Simulation summary

With r2SCAN+rVV10, we obtain for Ag2TlSbCl6 (R-3, No. 148) a basal-plane hole effective mass of 2.4 m_e and a hole effective mass along [001] of 4.1 m_e.

Calculations on TlNaF2 (P4/nmm, No. 129) with r2SCAN+rVV10 yield a basal-plane hole effective mass of 0.76 m_e.

With r2SCAN, we obtain for AlRbH2 (Pnma, No. 62) a hole eff. mass (b direction) of 0.12 m_e, a hole effective mass along [001] of 6.1 m_e and a m_h* (∥ a) of 7.3 m_e.

With r2SCAN, we obtain for In2SrN2 (P63/mmc, No. 194) a basal-plane hole effective mass of 2.5 m_e and a hole effective mass along [001] of 0.14 m_e.

With r2SCAN, we obtain for PbCaTl2O6 (R3, No. 146) a basal-plane hole effective mass of 7.0 m_e and a hole effective mass along [001] of 6.1 m_e.

With r2SCAN, we obtain for AgSrAsO4 (Imma, No. 74) a m_h* (∥ a) of 0.68 m_e, a hole effective mass along [001] of 1.9 m_e and a hole eff. mass (b direction) of 2.8 m_e.

Calculations on C15H14BrMnN2O3S (P-1, No. 2) with r2SCAN+rVV10 yield an effective hole mass along a direction 11 degrees from the crystallographic b axis of 24 m_e and a m_h* (11° from a*) of 41 m_e.

With r2SCAN, we obtain for Pd3NiS4 (P42/m, No. 84) a basal-plane hole effective mass of 1.3 m_e and a hole effective mass along [001] of 1.4 m_e.

Calculations on MnNa3Rb3Br8 (R-3m, No. 166) with r2SCAN+U+rVV10 yield a basal-plane hole effective mass of 4.6 m_e and a hole effective mass along [001] of 19 m_e.

With r2SCAN+U, we obtain for CaMo3O13P3 (P21/m, No. 11) a hole eff. mass (b direction) of 1.3 m_e.

Calculations on Np2MnNa2S6 (C2/m, No. 12) with r2SCAN yield a hole eff. mass (b direction) of 9.3 m_e, a hole effective mass along a direction 12° from [101] of 21 m_e and a hole effective mass along a direction 10° from [10−1] of 24 m_e.

Calculations on ScMgCuSe3 (Cmcm, No. 63) with r2SCAN yield a hole effective mass along [001] of 0.34 m_e, a m_h* (∥ a) of 0.60 m_e and a hole eff. mass (b direction) of 1.8 m_e.

With r2SCAN, we obtain for Au3Ag5S4 (P1, No. 1) a hole effective mass at 5° from the normal to the ac plane of 0.69 m_e, a hole effective mass m_h* at 8° from [100] of 2.3 m_e and a m_h* (7° from c*) of 8.6 m_e.

With r2SCAN+U, we obtain for rutile VO2 (P42/mnm) a basal-plane hole effective mass of 2.9 m_e and a hole effective mass along [001] of 1.3 m_e.

With r2SCAN+rVV10, we obtain for Y2O2IBr (P4mm) a basal-plane hole effective mass of 0.52 m_e.

With r2SCAN, we obtain for BaAgS2O8 (C2/m, No. 12) a hole effective mass along a direction 10° from [101] of 6.8 m_e, a hole eff. mass (b direction) of 8.0 m_e and a hole effective mass along a direction 14° from [10−1] of 16 m_e.

Calculations on GeAs2Te4 (Pnma, No. 62) with r2SCAN+rVV10 yield a hole eff. mass (b direction) of 0.31 m_e, a hole effective mass along [001] of 0.86 m_e and a m_h* (∥ a) of 1.1 m_e.

With r2SCAN+U, we obtain for Fe2La2RaO7 (I4/mmm, No. 139) a basal-plane hole effective mass of 0.77 m_e.

Calculations on TbPbRbBr6 (P-31c, No. 163) with r2SCAN+rVV10 yield a basal-plane hole effective mass of 9.4 m_e and a hole effective mass along [001] of 9.4 m_e.

Calculations on Li4PtGeO6 (C2) with r2SCAN yield a hole eff. mass (b direction) of 2.9 m_e, a hole effective mass along a direction 4° from [10−1] of 3.1 m_e and a hole effective mass along a direction 4° from [101] of 3.4 m_e.

With r2SCAN, we obtain for PdCo2K2Se4 (Fmmm, No. 69) a hole eff. mass (b direction) of 2.5 m_e, a m_h* (∥ a) of 4.0 m_e and a hole effective mass along [001] of 12 m_e.

With r2SCAN+rVV10, we obtain for Rb2HgBrCl3 (Immm) a hole eff. mass (b direction) of 0.30 m_e and a m_h* (∥ a) of 0.40 m_e.

With r2SCAN, we obtain for Ta2MgO6 (Pbcn, No. 60) a hole effective mass along [001] of 3.4 m_e, a hole eff. mass (b direction) of 4.0 m_e and a m_h* (∥ a) of 8.6 m_e.

With r2SCAN+rVV10, we obtain for GaAlSb2 (P-4m2) a basal-plane hole effective mass of 0.33 m_e and a hole effective mass along [001] of 0.33 m_e.